DFT results

When Mg5S4Se in I4/mmm is calculated with BEEF-vdW (remark: doubtful), the electron effective mass is 0.35 m_e. We ran PBEsol+SOC on AgZnAlTe3 in Cm and found that its electron effective mass is 0.08 m_e.